DFT results

We ran r²SCAN+rVV10 shifted to the HSE06 gap on NaZn$_{2}$GaSe$_{4}$ (I$\bar{4}$2m) and found that its refractive index at long wavelengths is 2.38, its electronic permittivity is 5.66, its refractive index at 589 nm is 2.55, its birefringence at long wavelengths is 0.011, its birefringence at 589 nm is 0.005 and its onset of direct absorption at 1 per μm is 2.54 eV. We ran DFT (r2SCAN) on Ca$_{2}$Ni$_{16}$In (R3m) and found that its plasma frequency is 3.09 eV, its rms Fermi velocity is 2.08 ×10⁵ m/s, its resistivity times mean free path is 16.1 ×10⁻¹⁶ Ω m², its lowest plasma frequency is 2.89 eV, its highest plasma frequency is 3.18 eV and its resistivity times mean free path along best axis is 15.8 ×10⁻¹⁶ Ω m². We ran r²SCAN+U on BaFeSn$_{2}$F$_{8}$ (P$\bar{1}$) and found that its net magnetic moment is 0.3 μB per atom. We ran DFT (r2SCAN) on TaNb$_{4}$B$_{6}$ (Cmmm) and found that its unscreened plasma energy of free electrons is 5.15 eV, its least unscreened plasma energy over polarisations is 4.94 eV, its lowest plasmon is 23.19 eV, its sunlight absorbed by an opaque piece is 41 %, its daylight through a 10 nm film is 25 % and its width of hyperbolic range is 0.00 eV. We ran DFT (r2SCAN) on ScZr$_{4}$Zn$_{5}$ (P4/mmm) and found that its mean interband ε2 from 800 to 2500 nm is 30. When CuGa (P6/mmm) is calculated with DFT (r2SCAN), the nearest neighbours (Cu–Cu) is 2.50 Å and the nearest neighbours (Cu–Ga) is 2.50 Å. We ran r²SCAN+rVV10 on Au$_{2}$InGaSe$_{4}$ (I$\bar{4}$) and found that its volume is 26 Å³ per atom. When CaCu$_{4}$Ag$_{8}$ (I4/mmm) is calculated with DFT (r2SCAN), the nearest neighbours (Cu–Cu) is 2.55 Å, the nearest neighbours (Cu–Ag) is 2.65 Å and the nearest neighbours (Ca–Ag) is 3.20 Å.